Task: estimate the rSCAN result for Al2ZnSiAs4 (I-42m, no. 121).
Answer: formation energy per atom -0.46 eV/atom

Q: What does r²SCAN+rVV10 give for Al2NiLu (Cmcm, no. 63)?
A: The formation energy per atom is -0.69 eV/atom.

Task: estimate the HSE06 result for IrGeSe (P2_1, no. 4) (remark: doubtful: it includes the strain energy of another functional's geometry).
Answer: formation energy per atom -0.55 eV/atom

Q: What does mBEEF give for Al2Fe3Ti (P4/mmm, no. 123) (remark: doubtful: it includes the strain energy of another functional's geometry)?
A: The formation energy per atom is -0.37 eV/atom.

Q: What does HSE06 give for AuScBaSe3 (P2_1/m, no. 11)?
A: The formation energy per atom is -1.59 eV/atom.

Q: What does PBEsol give for Bi2RuTiO8 (Amm2, no. 38)?
A: The formation energy per atom is -1.62 eV/atom.

Q: What does SevenNet-0 (machine-learned potential) give for Co9Ir (P-6m2, no. 187)?
A: The formation energy per atom is 0.04 eV/atom.

Q: What does PBEsol give for Pb2Sn2HgS5 (Cm)?
A: The formation energy per atom is -0.44 eV/atom.

Q: What does SevenNet-0 (machine-learned potential) give for In3Ni (P4_2/mnm, no. 136)?
A: The formation energy per atom is -0.13 eV/atom.

Task: estimate the r²SCAN result for Ru6NbTi5 (Immm, no. 71).
Answer: formation energy per atom -0.76 eV/atom

Q: What does LDA give for Cu3La2Ca (P4/mmm, no. 123) (remark: doubtful: it includes the strain energy of another functional's geometry)?
A: The formation energy per atom is -0.02 eV/atom.

Task: estimate the SevenNet-l3i5 (machine-learned potential) result for PtSr3 (P6_322, no. 182).
Answer: formation energy per atom -0.54 eV/atom